DFT results

LiAgF2 (space group P4/mmm) was studied in r2SCAN, where its energy of mixing from LiF and AgF in the Fm-3m structure equals 225.3 meV/atom.